Calculated properties

Formula & Symmetry & Theory & Remark & Result \\
\hline
Rb₄KHg₃F₁₂ & Im3̄m, no. 229 & r²SCAN & - & nearest-neighbour Hg–F distance 2.12 Å; nearest-neighbour K–F distance 2.46 Å; nearest-neighbour Rb–F distance 3.24 Å \\
NiPdF₆ & Fm3̄m, no. 225 & r2SCAN+U & - & linear pressure coefficient of E_g 8.2 meV/GPa; calculated ∂E_g/∂(ln V) -0.77 eV; logarithmic volume derivative of the magnetic moment 0.15; bulk modulus under hydrostatic loading 93.8 GPa \\
Ba3GdScS6 & R-3c & r2SCAN+rVV10 & - & E_VBM − E_VBM(opposite spin) 0.06 eV; CBM offset between the two spin channels 0.20 eV \\
ScRh6P4 & P-6 & r²SCAN & - & principal EFG component V_zz at the Sc site -0.74 ×10²¹ V/m²; Sc-site field-gradient asymmetry parameter 0.00; size of the Sc NMR quadrupolar coupling C_Q 3.93 MHz; highest nuclear quadrupole resonance frequency of scandium 0.842 MHz \\
Zr₈S₃ & C2/m, no. 12 & r²SCAN & - & ΔH_f -1.0 eV atom⁻¹ \\
Nb2AuC & R-3m & r²SCAN & - & elastic stiffness constant C11 335 GPa; elastic stiffness constant C12 107 GPa; elastic stiffness constant C13 148 GPa; elastic stiffness constant C33 332 GPa; elastic stiffness constant C44 79.2 GPa; elastic stiffness constant C14 33.1 GPa \\
Pd₇Pt₄Cu & P3̄m1, no. 164 & r²SCAN & - & Fermi-level density of states 1.51 per eV per atom \\
Mg₃Ir₂PdIn₃ & P6̄2m, no. 189 & r²SCAN & - & resistivity × MFP, worst axis 20.1 ×10⁻¹⁶ Ω m² \\
Ba₂GaGe₃ & Fmmm, no. 69 & r²SCAN & - & average interband ε₂ between 800 and 2500 nm 22 \\
Ce3Ta2N6 & I4/mmm & r²SCAN & - & net spin moment 0.3 μB/atom \\
SrMg₂Au₄Al & R3̄m, no. 166 & r²SCAN & - & mean atomic volume 21 A^3/atom \\
Tl₄TeSe₅ & I4/m, no. 87 & r2SCAN+rVV10 & - & n(Tl 6s) per atom summed over filled states 1.7; E_F-referenced center of mass of the occupied Tl 6s partial DOS -5.05 eV; n(Tl 6p) per atom summed over filled states 1.3; n(Te 5s) per atom summed over filled states 1.9; E_F-referenced center of mass of the occupied Te 5s partial DOS -11.71 eV; n(Te 5p) per atom summed over filled states 3.4 \\
ScRhAu₂ & I4/mmm, no. 139 & r²SCAN & - & ΔH_f -0.7 eV atom⁻¹ \\
SrMn₄F₁₂ & Im3̄m, no. 229 & r2SCAN+U & - & F-site field-gradient asymmetry parameter 0.27 \\
Pt(PO₄)(OH) & P1̄, no. 2 & r²SCAN & - & n(O 2p) per atom summed over filled states 4.9; oxygen 2p band centre (filled states only, valence band top at zero) -4.05 eV \\
Ni6Ga8Si & R-3 & r²SCAN & metallic, and in good metals electrons carry most of the heat & K/μ 1.84; longitudinal acoustic velocity 5.75 km s⁻¹; transverse sound velocity 3.22 km s⁻¹; average sound speed v_avg 3.59 km s⁻¹; Debye temperature θ_D 450 K; minimum lattice thermal conductivity 1.2 W m-1 K-1 \\